crystal & symmetry & system & theory & remark & result & experiment \\
\hline
SrAg2GeS4 & Pmn21 & - & DFT (PBEsol) & - & formation energy -0.7 eV atom⁻¹ & - \\
NbV$_{3}$O$_{10}$ & Pm & - & DD-r2SCANH & - & theoretical E$_{gap}$ 3.3 eV & - \\
SrRuRhP$_{2}$ & I$\bar{4}$m2 & (100) surface, 3.9 Å slab & DFT (r2SCAN) & - & theoretical E$_{gap}$ 0.0 eV & - \\
Fe$_{4}$Ni & R$\bar{3}$m & (0001) surface, 10.0 Å slab & SOGGA & doubtful: it includes the strain energy of another functional's geometry & specific surface energy 2.7 J/m² & - \\
CaZnF$_{5}$ & C2/c & cadmium-on-zinc substitution, 1 of 4 replaced & DFT (PBEsol) & - & density of states within about 0.4 eV of the Fermi energy 0.697 states/eV per atom & - \\
CaAg$_{2}$Ge$_{2}$ & I4/mmm & (100) surface, 8.6 Å slab & DFT (r2SCAN) & - & specific surface energy 1.0 J/m² & - \\
Cs2PoAt6 & Fm-3m & (111) surface, 6.9 Å film & HISS & - & CBM depth below vacuum 4.0 eV & - \\
BaBi2O6 & P-31m & (11-20) surface, 8.4 Å film & DFT (r2SCAN) & - & CBM depth below vacuum 5.8 eV & - \\
Sc$_{3}$Ru$_{2}$In$_{3}$ & P$\bar{6}$2m & gallium-on-indium substitution, 1 of 9 replaced & r2SCAN+SOC & - & substitution energy 0.0 eV & - \\
TaRu & C2/c & - & DFT (r2SCAN) & - & lattice parameter along the a axis 5.397 Å; cell parameter along the b axis 9.260 Å; c lattice constant 3.135 Å; density 14.69 g/cm3; mean NN distance 2.687 Å; average bond length from Ru to its 14 closest atoms 2.933 Å & TaRu (L1_0, P4/mmm): density = 14.83 g/cm³ \\
Fe$_{2}$Al$_{3}$Si & Fd$\bar{3}$m & - & rMS-RPBEl & - & density of states within about 0.4 eV of the Fermi energy 0.540 states/eV per atom & - \\
La$_{4}$ZnCdAs$_{8}$ & I$\bar{4}$2m & - & DFT (r2SCAN) & - & density of states within about 0.4 eV of the Fermi energy 0.225 states/eV per atom & - \\
ScNi$_{2}$Ge$_{2}$ & I4/mmm & - & r2SCAN+rVV10 & - & theoretical E$_{gap}$ 0.0 eV & - \\
CdSn$_{2}$S$_{3}$ & I4/mmm & - & rev-vdW-DF2 & - & theoretical E$_{gap}$ 0.0 eV & - \\
Sn$_{4}$GeC$_{3}$ & Cm & - & PET-OMAD-S (machine-learned potential) & - & isotropic shear modulus μ (Hill approximation) 29.00 GPa; Young's modulus (Voigt–Reuss–Hill average) 77.99 GPa; maximum zone-centre vibrational frequency of the computational cell 872.4 cm^-1; ν$_{H}$ 0.345; v$_{L}$ (polycrystal) 4.350 km/s; speed of sound (shear waves, polycrystal) 2.118 km/s & - \\
RaSr$_{3}$S$_{4}$ & Cmmm & - & GAM & - & incompressibility 44 GPa & - \\
Sc$_{4}$RhCu$_{2}$Ga & R$\bar{3}$m & (10$\bar{1}$0) surface, 5.3 Å slab & BLYP & - & density of states within about 0.2 eV of the Fermi energy 0.829 states/eV per atom & - \\
HoH$_{2}$O$_{2}$Cl & P2$_{1}$/m & - & PBEsol+SOC & - & highest spin moment of any atom 3.740 μ_B; largest orbital moment magnitude on any atom 3.580 μ_B & - \\
PdNi$_{7}$ & P4/mmm & copper-on-nickel substitution (site 2 of 4), doped with 7.14% copper & DFT (PBEsol) & - & lattice parameter along the a axis 2.523 Å; c lattice constant 13.85 Å; mean dopant–neighbour distance over the 12 closest atoms 2.479 Å; relative variation of the volume per atom 0.430 % & - \\
Mg$_{2}$La$_{3}$Ag & P4/mmm & gold-on-silver substitution, 1 of 4 replaced & r2SCAN+SOC & - & substitution energy -1.2 eV & - \\
Hf$_{2}$TaAu & P4/mmm & (110) surface, 11.8 Å slab & DFT (r2SCAN) & - & mean NN distance 2.865 Å; slab thickness between the outermost nuclei 9.391 Å; smallest interatomic separation 2.751 Å & - \\
CdHgS$_{2}$ & P$\bar{4}$m2 & - & DFT (r2SCAN) & - & mean atomic volume 26 A^3/atom & - \\
CaIn$_{2}$TiO$_{6}$ & R3 & neutral calcium vacancy, 40-site supercell, all Δμ = 0 relative to the elemental phases & DFT (PBEsol) & - & formation energy E$_{f}$ 9.1 eV & - \\
Sc$_{3}$GaO & P6$_{3}$/mmc & neutral scandium vacancy, 30-site supercell, all Δμ = 0 relative to the elemental phases & r2SCAN+rVV10 & - & formation energy E$_{f}$ 1.2 eV & - \\